First-principles data

| Compound | System | Theory | Remark | Spin-up minus spin-down electron count in the atom's Voronoi cell [electrons] |
|---|---|---|---|---|
| Si | Y_{i} center, charge 0, spin 3/2, about Td symmetry, nucleus: Si with 4 Si at 2.30 to 2.35 Å, 4.86 Å from the atom with the most spin, mean of 4 alike | r2SCAN on HSE06 geometries | the ground state is unsure; probably depends on the cell's size | 0.011 |